Task: estimate the DFT (LDA) result for a substitutional antimony impurity at the tungsten site (SbW) in NbWSe₄ in P6̄m2 (1 in 4) (remark: doubtful).
Answer: density of states within about 0.4 eV of the Fermi level 0.542 states/eV per atom

Task: estimate the DFT-r2SCAN result for a neutral vacant carbon site (VC) (site 2 of 2) in Zr₅Al₂C₃ in C2/m (30-atom cell).
Answer: density of states within about 0.4 eV of the Fermi level 0.378 states/eV per atom

Task: estimate the DFT-PBEsol result for a substitutional fluorine impurity at the nitrogen site (FN) (next to 3 Ti and 3 Zr) in Zr₂Ti₂CN₃ in R3̄m (1 in 12).
Answer: density of states within about 0.4 eV of the Fermi level 0.333 states/eV per atom

Task: estimate the DFT-PBE result for neutral tungsten on the iridium site (WIr) in WRuIr₂O₈ in Cmmm (24-atom cell).
Answer: density of states within about 0.4 eV of the Fermi level 0.334 states/eV per atom